{"formula": "fluorinated silica glass (SiOF) at 7 at.% F (simulated as Si36F8O68)", "case": "reaction Si-O + H2 → Si-H + H-O of one molecule with one Si-O bond, scission of a representative 1.62 Å bond, with 4 O around the attacked silicon and 2 Si subtending 150° at the leaving oxygen", "xc": "r²SCAN on r²SCAN+rVV10 geometries", "remark": "the same calculation in r2SCAN+rVV10 missed its lab check on reaction energies; the glass is a bond-switching model", "reaction energy relative to the gas-phase molecule and the pristine glass (negative = exothermic) [eV]": 1.33}
{"formula": "single Cl-for-O substitution in amorphous-phase Ga2O3", "case": "in place of an O atom that had three Ga nearest neighbors at 1.81, 1.87 and 1.92 Å", "xc": "HSE", "remark": "a learned potential made the glass; not checked against measurements; one site in one model", "(+1/-1) CTL below the CBM [eV]": 0.04}